Calculated properties

| Compound | Space group | Case | Theory | Remark | Segregation energy in a hexagonally stacked layer 0.0 Å from the fault centre [eV] | Segregation energy in a cubic-stacked layer 2.4 Å from the fault centre [eV] | Segregation energy in a cubic-stacked layer 4.8 Å from the fault centre [eV] |
|---|---|---|---|---|---|---|---|
| gold | Fm3̄m, #225 | Pd on Au's site at the coherent twin boundary on (111), relative to its site in the bulk | r2SCAN (VASP) | not checked against measurements | 0.037 | 0.020 | 0.004 |